First-principles data

cubic SiC in #216, substitutional Ta on the Si site at the Si core of a Lomer dislocation, Burgers vector 1/2⟨110⟩, line along ⟨110⟩, glide plane (001), core structure: 5/7 ring, one defect per 12.3 Å of line by r2SCAN (remark: the crystal between the cell's cores is strongly sheared) => shortest interatomic distance from Ta in the bulk crystal (charge state +1) 2.02 Å, Löwdin atomic charge on Ta in the bulk (q = +1) 1.25 e